| compound | space group | case | theory | remark | result |
|---|---|---|---|---|---|
| SiOCH, modeled as methylated amorphous SiO2 with 2.8 Si-CH3 and 1.4 OH per nm² | - | H2 adsorbed on a full inhibitor layer of pivalic acid (bound by tBuCOOH + OH* → C5H9O2* + H2O; 0.7 per nm²), 1.45 nm² cell, gas at 10 Pa | transition-state theory on ωB97M-V//r²SCAN+rVV10 | r2SCAN+rVV10 missed its lab check on layers' densities and losses; one patch of a glass that a learned potential made; the slab may have a lower form | log10 of the equilibrium site occupancy (fraction of sites) by the intact molecule at 250 °C, neglecting reactions -6.6 |
| amorphous HfO2 with 6.7 OH/nm² | - | reaction O-H* + HfCl4 → O-HfCl3* + HCl at a full inhibitor layer of iodoethane (bound by EtI → C2H5* + I*; 1.7 per nm²), less one molecule per cell,, 1.19 nm² cell, gas at 10 Pa | transition-state theory on HSE06-D3(BJ)//r²SCAN+rVV10 | not checked against measurements; one patch of a glass that a learned potential made; with estimated vibrations | base-10 logarithm of the per-site net rate in s⁻¹ at 150 °C, assuming no competing reactions -5.1; base-10 logarithm of the per-site net rate in s⁻¹ at 250 °C, assuming no competing reactions -1.6; base-10 logarithm of the per-site net rate in s⁻¹ at 350 °C, assuming no competing reactions 0.7 |
| Mn at the (10-13)[1-210] symmetric tilt grain boundary in hcp Ru | - | one solute atom per 0.67 nm² | RPBE | only its sign in r2SCAN was checked against measurements | Rice-Wang strengthening energy per solute atom (positive = strengthening, negative = embrittling), solute left at its as-cleaved site -0.29 eV |
| melt-quenched amorphous InGaZnO4 (quench rate 3 K/ps) | - | O atom (bonded to 1 In, 1 Ga and 1 Zn; 3.91 Å from the defect) (the lower in coupling of 2 such) at an O vacancy (charge +2; the missing O was bonded to 2 In and 1 Zn; nearest metals In at 2.2 Å, Zn at 2.5 Å, Ga at 2.9 Å, In at 3.4 Å and Zn at 3.5 Å) | HSE06 on r²SCAN geometries | such values missed their lab check; a learned potential made the glass | ¹⁷O QCC (C_Q) 5.03 MHz |
| diamond cubic silicon | Fd-3m | C_{i}-N_{Si}, in its lowest form at each charge | r2SCAN | - | lowest principal value of the elastic dipole tensor for q = -1, EF = E_VBM (positive = expansive) -23.7 eV; intermediate principal value of the elastic dipole tensor (positive = expansive) for charge state -1, Fermi level at the VBM -14.0 eV; highest principal component of the elastic dipole tensor, P_max (charge state -1, Fermi level at the valence band maximum, positive for expansion of the host) -3.4 eV |
| Sb-doped wurtzite GaN with Sb on 4.17% of cation sites | - | stress-free, one quasi-random Ga46Sb2N48 cell, single domain | r2SCAN | the same calculation in r2SCAN+rVV10 missed its lab check | piezoelectric charge constant d31 -0.9 pm/V; piezoelectric charge constant d15 -2.5 pm/V |
| amorphous Al2O3 with 7.2 OH/nm² | - | reaction O-H* + HfCpCl3 → O-HfCl3* + CpH (HfCpCl3 = trichloro(cyclopentadienyl)hafnium), 1.11 nm² cell, gas at 10 Pa | transition-state theory on optB88-vdW//r²SCAN+rVV10 | r2SCAN+rVV10 missed its lab check on sticking probabilities; a higher saddle may lie on the way; includes a surface proton's move; one patch of a glass that a learned potential made; other bonds change too; the slab has a lower form; with estimated vibrations | base-10 logarithm of the per-site net rate in s⁻¹ at 150 °C, assuming no competing reactions 0.4; base-10 logarithm of the per-site net rate in s⁻¹ at 250 °C, assuming no competing reactions 2.5; base-10 logarithm of the per-site net rate in s⁻¹ at 350 °C, assuming no competing reactions 2.9; base-10 logarithm of the per-site net rate in s⁻¹ at 450 °C, assuming no competing reactions 2.1 |
| isolated system of one neutral chromium atom and one neutral germanium atom | - | lowest electronic state found, spin-unrestricted | scalar-relativistic r²SCAN | - | expectation value of S² at a separation of 0.6 Å 0.00; expectation value of S² at a separation of 0.7 Å 0.00; expectation value of S² at a separation of 0.8 Å 0.00; expectation value of S² at a separation of 0.9 Å 0.00; expectation value of S² at a separation of 1 Å 0.00; expectation value of S² at a separation of 1.1 Å 2.02 |
| Si0.5Ge0.5(100)-(2×1), with one H on each dimer atom | - | etch step (*Si)GeH3 → *SiH + GeH2(g) (GeH2 leaving; once the site has reacted with 2 H2), at the Ge that starts bonded to H at 1.53, H at 1.53, H at 1.54 and Si at 2.39 Å, whose 1.53 Å bond breaks, whose 2.39 Å bond breaks, 1.22 nm² cell | r²SCAN+rVV10 | one random arrangement of the alloy; the saddle covers only part of the step | difference in outward supercell dipole between the transition state and the starting surface (TS minus surface) 0.00 e Å; partial atomic charge (Hirshfeld) of the reacting Si in the transition structure 0.06 e; partial atomic charge (Hirshfeld) of the reacting Ge in the transition structure 0.12 e; partial atomic charge (Hirshfeld) of the reacting H in the transition structure -0.05 e |